Calculated properties

Al$_{2}$GaScN$_{4}$ (Pm), neutral N vacancy defect ($\mathrm{Vac_{N}}$) (next to 1 Al, 2 Ga and 1 Sc), 32-atom cell by r2SCAN meta-GGA -> M$_{tot}$ per cell 1 μB, maximum local spin moment 0.087 μB
MnZnTe2 (R3m), neutral Te-on-Mn antisite, 28-atom cell by HSEsol (remark: not the ground state; doubtful: the run may have ended in a false, metastable or unconverged electronic or spin state) -> M$_{tot}$ per cell 28 μB